Computed values

ErMn6Sn6 in No. 191 was studied in r2SCAN, where its modulus of rigidity (G) equals 50 GPa and its tensile modulus equals 119 GPa.

Within r2SCAN+rVV10, Sr2Ge3O8 in No. 2 is found to have a calculated energy gap of 3.9 eV.

Within r2SCAN+U with the gap of HSE06, with independent particles, PbNi(BO3)2 in No. 148 is found to have an Im(ñ) of the film at 248 nm of 0.58 and a film refractive index at 248 nm of 2.10.

Within r2SCAN, ScNiCu in Pnma is found to have a square root of the Fermi-surface average of v_F² of 3.94 10⁵ m/s, an unscreened plasma frequency along a of 3.91 eV, a Drude plasma frequency for E ∥ b of 4.76 eV and an ω_p (E ∥ c) of 3.11 eV.

Within HSE06, CdTeO4 in No. 60 is found to have a calculated direct gap E_g^dir of 2.96 eV.

Within r2SCAN+rVV10, the (0001) surface plane of GaSiTe in No. 166 is found to have a surface energy of 0.1 J m⁻².

Within r2SCAN+D4, Li2SiSe3 in Cmc21 is found to have a compression modulus of 34 GPa.

The (001) surface plane of Cu2MgGeTe4 in No. 121 was studied in r2SCAN+rVV10, where its surface energy equals 0.5 J m⁻².

Within HSE06, TlGaTe2 in No. 140 is found to have a magnetization M of 0.0 μB/atom.

Mg2HgZn2Se5 in No. 36 (temperature: 600, bands: hse06, carriers: holes, doping: 19) was studied in phonons at Γ and the response to a field (r2SCAN+rVV10), where its zero-frequency dielectric constant ε(0) given to AMSET equals 9.6 and its effective polar optical phonon energy equals 23 meV.

Within r2SCAN+rVV10, Ba(SH)I in No. 186 is found to have a compression modulus of 20 GPa.

Within Boltzmann equation in r2SCAN, Ba2ZnTeO6 in No. 225 is found to have a wave-like tunneling fraction of the lattice thermal conductivity at room temperature calculated with r2SCAN of 6.23 %, a r2SCAN Boltzmann-transport lattice thermal conductivity anisotropy (highest/lowest direction) at room temperature of 1.00, a minimum principal component of κ_ph(300 K) from the BTE at the r²SCAN level of 4.44 W m-1 K-1, a mean relative phonon linewidth at room temperature (r2SCAN) of 2.2 % and a BTE-calculated mean phonon thermal conductivity κ_ph at room temperature using the r²SCAN functional of 4.44 W m-1 K-1.